Computed values

trigonal AuSb4Te7 [P-3m1], tin-on-antimony substitution (site 2 of 2), sublattice concentration 1/12 | r2SCAN+rVV10 | density of states within about 0.4 eV of the Fermi level: 0.372 states/eV per atom
orthorhombic Ca5Zn3 [Fmmm] | r2SCAN+SOC | density of states within about 0.4 eV of the Fermi level: 0.813 states/eV per atom
orthorhombic TaPd2 [Immm], gold-on-palladium substitution, sublattice concentration 1/18 | DFT-PBEsol | density of states within about 0.4 eV of the Fermi level: 0.571 states/eV per atom
monoclinic SrIrCuO5 [C2/c], neutral iridium vacancy, simulation box of 32 atoms | DFT (LDA) (remark: doubtful: the cell, or its vacuum, may be too small for this result) | density of states within about 0.4 eV of the Fermi level: 0.765 states/eV per atom | net spin moment of the cell: 0.003 μB | largest spin moment on one atom: 0.001 μB
Ti2Co3Ni4Al5 [P4mm], Ir substituting for Co (site 2 of 3), 16.7% Ir | DFT-HSE06 | density of states within about 0.4 eV of the Fermi level: 0.384 states/eV per atom
monoclinic Si8Ge3C3Sn2 [Pm] | DFT-r2SCAN | density of states within about 0.4 eV of the Fermi level: 0.100 states/eV per atom | energy of mixing from Si4C3Sn and Si4Ge3Sn in the R3m structure: 172.2 meV/atom
tetragonal NbRh2Pt [P4/mmm], tantalum-on-niobium substitution, sublattice concentration 1/8 | optB88-vdW | density of states within about 0.4 eV of the Fermi level: 0.588 states/eV per atom
tetragonal MnPt7Ge2Bi2 [I4/mmm], neutral nitrogen interstitial, simulation box of 24 atoms | WC | density of states within about 0.4 eV of the Fermi level: 0.480 states/eV per atom | spin polarisation near the Fermi level: 13.85 % | net spin moment of the cell: 8.052 μB | largest spin moment on one atom: 3.798 μB